Simulation summary

crystal; symmetry; functional; remark; computed E_g,dir^TASK − E_g,fund^TASK [eV]
triclinic Zn2GaSe3Br; P1; TASK; -; 0.00
monoclinic LaSBr; P21/c; TASK; -; 0.02
orthorhombic InCl; Cmcm; TASK; -; 0.06
tetragonal Li2ZnCl4; I4/mmm; TASK; -; 0.51
rhombohedral ZnSc2Al2O7; R3m; TASK; -; 0.00
hardystonite (Ca2ZnSi2O7); -; TASK; -; 0.27
monoclinic Ba2(O2)Cl2; C2/m; TASK; -; 0.00
vacancy-ordered double perovskite K2TiCl6; Fm-3m; TASK; -; 0.01
Cs2ThCl6; Fm-3m; TASK; -; 0.00
hexagonal CsCdCl3; P63/mmc; TASK; -; 0.00
Li2Al3SbO8; R-3m; TASK; -; 0.03
orthorhombic SmSCl; Pmmn; TASK; 4f levels left out; 0.04
orthorhombic YAlO3; Imma; TASK; -; 0.00
antifluorite K2PdCl6; -; TASK; -; 0.02
Sr3CdF8; Pm-3m; TASK; -; 0.15
rhombohedral CdSnCl6; R-3; TASK; -; 0.05